| Compound | System | Functional | Remark | Result |
|---|---|---|---|---|
| inward diffusion of C at the Ru(10-11) surface | 1.5 C atoms/nm², from its most stable site on the surface to that up to 2.15 Å deep | rev-vdW-DF2 | this method missed its lab check | overall barrier (without zero-point energy) 1.69 eV; zero-point correction to the barrier -0.02 eV; rate prefactor (300 °C) 8.5e+12 s⁻¹ |
| α-quartz SiO2(10-10) surface with 7.6 vicinal Si-OH groups per nm² | etch step (*O)2SiF2 + HF(g) + NH3(g) → (*O)SiF3 + *OH + NH3(g) (HF breaking the Si-O back bond, with NH3 as the proton's relay; once the site has reacted with 1 HF), simulation cell of 1.31 nm² | rev-vdW-DF2//r2SCAN+rVV10 | r2SCAN+rVV10 missed its lab check on barriers; a better way to the gas may need less; a lower path may exist; a proton is already shared or passed in the adsorbed state | overall barrier (largest rise from any state to a later one, desorption included) 1.66 eV |
| (01-12) facet of InF3 | ligand transfer F* + AlH(CH3)2 → H* + AlF(CH3)2, which hands H to a top In atom (originally bonded to 6 F), surface area of 1.17 nm² per cell | rev-vdW-DF2//r2SCAN+rVV10 | r2SCAN+rVV10 missed its lab check on barriers; no saddle was found; the barrier from the intact adsorbed state is unknown | overall barrier (largest rise from any state to a later one, desorption included) 1.58 eV |
| hydrogen-passivated Si(100)-2×1 surface with one H bonded to each dimer Si atom | reaction Si-H* + SiH2(NMe2)2 → Si-SiH2(NMe2)* + HNMe2 (ligand exchange on a hydrogen-ended surface), in-plane supercell area of 1.18 nm² | rev-vdW-DF2//r2SCAN+rVV10 | not checked against measurements; a higher saddle may lie on the way; includes a rearrangement after desorption | overall barrier (largest rise from any state to a later one, desorption included) 0.92 eV |
| hydroxylated (1-102) surface of α-Al2O3, with terminal and bridging OH at 4.1 and 4.1 nm⁻² respectively | etch step *Al + *OH + HF(g) → *Al-F + H2O(g) (HF turning OH into H2O), simulation cell of 1.22 nm² | HSE06-D3(BJ)//r2SCAN+rVV10 | not checked against measurements; a better way to the gas may need less; no saddle was found | overall barrier (largest rise from any state to a later one, desorption included) 1.73 eV |
| inward diffusion of O at the Si-terminated hexagonal MoSi2(10-11) surface | 1.4 O atoms/nm², from its most stable site on the surface to that up to 2.15 Å deep | RPBE on rescaled rev-vdW-DF2 geometries | not checked against measurements; the saddle leads to a state with a displaced host atom | overall barrier (without zero-point energy) 2.71 eV |
| fluorinated monoclinic ZrO2(-111) surface at a F coverage of 18.0 nm⁻² | ligand transfer F* + SnCl4 → Cl* + SnFCl3, which hands Cl to a top Zr atom (originally bonded to 5 F and 3 O), surface area of 1.33 nm² per cell | r2SCAN+rVV10 | this method missed its lab check on barriers; a higher saddle may lie on the way; a more strongly bound state lies off this path; the ligand ends on another atom; the saddle may be that of another motion; the starting site has a lower form; the surface is metastable, as it has a lower form | overall barrier (largest rise from any state to a later one, desorption included) 1.21 eV |
| inward B diffusion step at the Ti5Si3(0001) surface terminated by Si and Ti | 2.1 × 10¹⁴ B atoms/cm², migration from the most favorable site no deeper than 2.15 Å to the most favorable one 2.15–4.3 Å deep | rev-vdW-DF2 | not checked against measurements | overall barrier (without zero-point energy) 3.42 eV; zero-point correction to the barrier -0.04 eV; rate prefactor (300 °C) 9.2e+12 s⁻¹ |
| (0001) facet of LaF3 | ligand transfer F* + AlCl(CH3)2 → CH3* + AlFCl(CH3), which hands CH3 to a top La atom (originally bonded to 9 F; already with 2 CH3 in place of as many F), surface area of 1.33 nm² per cell | RPBE//r2SCAN+rVV10 | r2SCAN+rVV10 missed its lab check on barriers; a higher saddle may lie on the way; the ligand ends on another atom | overall barrier (largest rise from any state to a later one, desorption included) 2.17 eV |
| hydroxylated HfO2(001) of the monoclinic phase, with 7.6 bridging OH groups per nm² | reaction O-H* + O-Mg(C5H5)* → (O)2Mg* + CpH (later ligand exchange; following O-H* + MgCp2 → O-Mg(C5H5)* + CpH; the grafted Mg is bonded to two O and one OH of the surface), in-plane supercell area of 1.06 nm² | RPBE//r2SCAN+rVV10 | r2SCAN+rVV10 missed its lab check on barriers; the path ends above the lowest product, and the step's own rise may be far lower | overall barrier (largest rise from any state to a later one, desorption included) 1.55 eV |
| inward fluorine diffusion at NiAl(100) (Al-terminated) | most weakly bound atom of a 4.5 atoms/nm² F adlayer (3 per cell), the rest remaining adsorbed, from its most stable subsurface site within 2.15 Å of the surface to its most stable site at a depth of 2.15–4.3 Å | RPBE on rescaled rev-vdW-DF2 geometries | not checked against measurements; metastable, as a structure with another adatom moved lies lower | overall barrier (without zero-point energy) 0.97 eV |
| outward hopping of O at the Sc termination of ScSi(010) | c shortest, b longest, most weakly held atom of an adsorbed O layer, 10.3 atoms per nm² (6 per cell), remainder left on the surface, deeper minimum (2.15–4.3 Å) to shallower minimum (≤ 2.15 Å), both lowest-energy sites | rev-vdW-DF2 | not checked against measurements; a whole plane shifted sideways, so it may depend on the slab's size; the saddle leads to a state with a displaced host atom | overall barrier (without zero-point energy) 0.90 eV; zero-point correction to the barrier 0 eV; rate prefactor (300 °C) 4.5e+12 s⁻¹ |
| β-ZrF4(100) with one added ZrF4 unit | ligand transfer F* + Zn(C2H5)2 → C2H5* + ZnF(C2H5), which hands C2H5 to the added Zr atom (originally bonded to 6 F), 1.54 nm² cell | RPBE//r2SCAN+rVV10 | r2SCAN+rVV10 missed its lab check on barriers; a lower path may exist; the product has a lower form | overall barrier (largest rise from any state to a later one, desorption included) 1.48 eV |
| hydroxylated bixbyite In2O3 (111) surface at a bridging-OH density of 3.4 nm⁻² | etch step *In + *OH + HF(g) + HF(g) → *In-F + HF(g) + H2O(g) (HF turning OH into H2O, with a second HF as the proton's relay), simulation cell of 1.78 nm² | RPBE//r2SCAN+rVV10 | not checked against measurements; a barrierless path may exist; a higher saddle may lie on the way; includes a rearrangement after desorption; the saddle covers only a later part of the step; the saddle may be that of another motion | overall barrier (largest rise from any state to a later one, desorption included) 0.81 eV |
| nitrogen in-diffusion at W(110) | most weakly bound N adatom at a coverage of 10.5 atoms/nm² (6 per cell), the rest remaining adsorbed, from its most stable surface site to its most stable subsurface site within 2.15 Å of the surface | BEEF-vdW on rescaled rev-vdW-DF2 geometries | not checked against measurements; the saddle leads to a state with another adatom moved | overall barrier (without zero-point energy) 1.93 eV |
| (100) facet of LiF | ligand transfer F* + SiHCl(CH3)2 → Cl* + SiHF(CH3)2, which hands Cl to a top Li atom (originally bonded to 5 F), surface area of 1.18 nm² per cell | rev-vdW-DF2//r2SCAN+rVV10 | r2SCAN+rVV10 missed its lab check on barriers; the product has a lower form; the saddle covers only part of the step | overall barrier (largest rise from any state to a later one, desorption included) 1.75 eV |